Computed values

Task: estimate the rev-vdW-DF2//r2SCAN+rVV10 result for the reaction RuO4 → RuO3* + O* at a full inhibitor layer of pyridine (bound by pyridine → pyridine*; 2.5 per nm²), less one molecule per cell, on bare Ru(0001) slab (1.57 nm² cell) (remark: not checked against measurements; its electronic state is in doubt).
Answer: reaction energy with the products still adsorbed, referenced to the separated reactants -4.96 eV

Q: What does r2SCAN+rVV10//rev-vdW-DF2 give for the loss of one H atom from adsorbed CH₃C(CH)CH₂ to the Al/Ir-terminated IrAl(110) surface, leaving CH₃C(CH)CH* and H* (remark: not checked against measurements)?
A: The reaction energy with each species adsorbed separately is -0.33 eV.

Task: estimate the optB88-vdW//rev-vdW-DF2 result for the reaction SiBr2I* → SiBrI* + Br* on Si-terminated NbSi2(10-12) (remark: not checked against measurements).
Answer: reaction energy with each species adsorbed separately -0.35 eV

Task: estimate the r2SCAN+rVV10 result for the etch step *MoOCl2 + *Cl → MoOCl3(g) (the Mo is an adatom, and takes Cl from the terrace) on Mo(110) with 0.9 Cl per nm² on its terrace (1.12 nm² cell) (remark: not checked against measurements; the open-shell product is less sure).
Answer: net reaction energy after product desorption 6.25 eV